DFT results

formula  symmetry  system  functional  result
C5H11NO2  P21/c  pressurized to 4 GPa  HSE06+D3(BJ)  calculated band gap 7.50 eV
Sr3MnN3  P63/m  under biaxial strain of -0.5% in the (0001) plane  r²SCAN  magnetic moment 0.20 μB/atom
TiMoCo3Pt3  P-4m2  -  PET-OMat-S (machine-learned potential)  bulk modulus 211 GPa
Co2AlGa2  P-3m1  -  HSE  formation energy -0.08 eV/atom